compound & symmetry & case & functional & result \\
\hline
rock-salt BaTe & Fm-3m & (110) surface, 12.3 Å film & GLLB-SC & computed band gap 2.9 eV \\
AuPdSn$_{2}$ & - & film, in (11-20) orientation,, ~8 Å thick & DFT-PBE & work function 4.4 eV \\